{"compound": "ordered Hf0.5Zr0.5O2", "space_group": "Pc", "system": "Sr_Hf–N_O, polar orthorhombic phase, Hf and Zr in alternate (001) planes, charge +2, spin 1/2, on the O site with 2 Hf and 1 Zr at a mean 2.11 Å, about C1 symmetry, nucleus: O with 1 N at 1.32 Å, 1 Hf at 2.17 Å, 1 Zr at 2.44 Å and 1 Sr at 2.49 Å, 1.32 Å from the atom with the most spin", "method": "PBEsol on HSE06 geometries", "isotropic ¹⁷O hyperfine coupling a [MHz]": -7.13, "axial ¹⁷O hyperfine coupling b (A∥ = a + 2b) [MHz]": -30.7, "quadrupole coupling eQVzz/h of ¹⁷O [MHz]": -11.1, "net spin on the atom (in its Voronoi cell) [electrons]": 0.180}
{"compound": "sapphire (Al2O3)", "system": "Ge_Al–Ca_Al, charge -1, spin 1/2, about C3 symmetry, nucleus: O with 2 Al at 1.82 to 1.84 Å, 1 Ge at 2.02 Å and 1 Ca at 2.29 Å, 2.02 Å from the atom with the most spin, mean of 3 alike", "method": "DD-PBE0 on HSE06 geometries", "remark": "this charge is never the stable one", "isotropic ¹⁷O hyperfine coupling a [MHz]": -63.0, "axial ¹⁷O hyperfine coupling b (A∥ = a + 2b) [MHz]": -10.5, "quadrupole coupling eQVzz/h of ¹⁷O [MHz]": 3.98, "net spin on the atom (in its Voronoi cell) [electrons]": 0.062}
{"compound": "polar orthorhombic HfO2", "space_group": "Pca21", "system": "Ta_Hf–Sr_Hf, charge 0, spin 1/2, about C1 symmetry, nucleus: O with 1 O at 2.08 Å and 4 Hf at 2.19 to 2.31 Å, 2.08 Å from the atom with the most spin", "method": "PBEsol on HSE06 geometries", "remark": "this charge is never the stable one; the electron may be partly the host's own", "isotropic ¹⁷O hyperfine coupling a [MHz]": -51.6, "axial ¹⁷O hyperfine coupling b (A∥ = a + 2b) [MHz]": -54.1, "quadrupole coupling eQVzz/h of ¹⁷O [MHz]": -4.91, "net spin on the atom (in its Voronoi cell) [electrons]": 0.339}
{"compound": "baddeleyite (ZrO2)", "system": "Co_Zr defect, charge +2, spin 5/2, about C1 symmetry, nucleus: O with 1 Co at 1.99 Å and 3 Zr at 2.22 to 2.67 Å, 1.99 Å from the atom with the most spin", "method": "r2SCAN on HSE06 geometries", "remark": "a lower, rearranged state exists; the ground state is unsure; in a test radical the isotropic part was over 25% off the all-electron value", "isotropic ¹⁷O hyperfine coupling a [MHz]": -7.79, "axial ¹⁷O hyperfine coupling b (A∥ = a + 2b) [MHz]": -3.71}
{"compound": "beta-Ga2O3", "space_group": "C2/m", "system": "Pd_Ga defect, charge 0, spin 1/2, on the Ga site with 6 O at a mean 2.00 Å, about C1 symmetry, nucleus: O with 2 Ga at 1.83 to 1.84 Å and 1 Pd at 2.00 Å, 2.0 Å from the atom with the most spin", "method": "r2SCAN on HSE06 geometries", "remark": "in a test radical the isotropic part was over 25% off the all-electron value", "isotropic ¹⁷O hyperfine coupling a [MHz]": -13.8, "axial ¹⁷O hyperfine coupling b (A∥ = a + 2b) [MHz]": -1.41}
{"compound": "wurtzite ZnO", "space_group": "P63mc", "system": "Cu on Zn's site next to Li on Zn's site, charge -1, spin 1/2, about Cs symmetry, nucleus: O with 3 Zn at 1.96 to 1.97 Å and 1 Cu at 2.01 Å, 2.01 Å from the atom with the most spin, mean of 2 alike", "method": "r2SCAN on HSE06 geometries", "remark": "in a test radical the isotropic part was over 25% off the all-electron value", "isotropic ¹⁷O hyperfine coupling a [MHz]": -13.9, "axial ¹⁷O hyperfine coupling b (A∥ = a + 2b) [MHz]": -7.93}
{"compound": "alpha-quartz SiO2", "system": "Cu_i–Ge_Si, charge +2, spin 1/2, about C1 symmetry, nucleus: O with 2 Si at 1.63 to 1.66 Å, 2.46 Å from the atom with the most spin", "method": "DFT-HSE06", "isotropic ¹⁷O hyperfine coupling a [MHz]": -10.8, "axial ¹⁷O hyperfine coupling b (A∥ = a + 2b) [MHz]": -2.84, "quadrupole coupling eQVzz/h of ¹⁷O [MHz]": -4.83, "field-gradient asymmetry η": 0.85, "net spin on the atom (in its Voronoi cell) [electrons]": 0.013, "net s spin on the atom (in its PAW sphere) [electrons]": 0.001}
{"compound": "C-type Y2O3", "system": "Hf_Y–F_O, charge -1, spin 1/2, on the Y site with 6 O at a mean 2.28 Å, about C1 symmetry, nucleus: O with 4 Y at 2.23 to 2.28 Å, 4.06 Å from the atom with the most spin", "method": "DD-PBE0 on HSE06 geometries", "isotropic ¹⁷O hyperfine coupling a [MHz]": -14.4, "axial ¹⁷O hyperfine coupling b (A∥ = a + 2b) [MHz]": -3.37, "quadrupole coupling eQVzz/h of ¹⁷O [MHz]": -0.83, "net spin on the atom (in its Voronoi cell) [electrons]": 0.062}
{"compound": "zircon-type HfSiO4", "system": "P_Si–N_O, charge -1, spin 1/2, about C1 symmetry, nucleus: O with 1 Si at 1.61 Å and 2 Hf at 2.17 to 2.18 Å, 2.17 Å from the atom with the most spin", "method": "PBEsol on HSE06 geometries", "remark": "this charge is never the stable one; not a gapped ground state in this method", "isotropic ¹⁷O hyperfine coupling a [MHz]": 5.64, "axial ¹⁷O hyperfine coupling b (A∥ = a + 2b) [MHz]": -0.62, "net spin on the atom (in its Voronoi cell) [electrons]": 0.026}
{"compound": "rutile GeO2", "space_group": "P42/mnm", "system": "As on Ge's site next to a vacancy of Ge, charge -2, spin 1/2, about C1 symmetry, nucleus: O with 2 Ge at 1.91 to 1.92 Å, with the most spin", "method": "DFT-HSE06", "isotropic ¹⁷O hyperfine coupling a [MHz]": -51.1, "axial ¹⁷O hyperfine coupling b (A∥ = a + 2b) [MHz]": -133, "quadrupole coupling eQVzz/h of ¹⁷O [MHz]": -13.5, "field-gradient asymmetry η": 0.86, "net spin on the atom (in its Voronoi cell) [electrons]": 0.895, "net s spin on the atom (in its PAW sphere) [electrons]": 0.013}
{"compound": "MgO", "space_group": "Fm-3m", "system": "Na on Mg's site next to a vacancy of Mg, charge -1, spin 1, about C2v symmetry, nucleus: O with 6 Mg at 2.09 to 2.16 Å, 2.78 Å from the atom with the most spin, mean of 2 alike", "method": "DFT-HSE06", "isotropic ¹⁷O hyperfine coupling a [MHz]": -4.60, "axial ¹⁷O hyperfine coupling b (A∥ = a + 2b) [MHz]": -5.90, "quadrupole coupling eQVzz/h of ¹⁷O [MHz]": -1.27, "field-gradient asymmetry η": 0.40, "net spin on the atom (in its Voronoi cell) [electrons]": 0.067, "net s spin on the atom (in its PAW sphere) [electrons]": 0.002}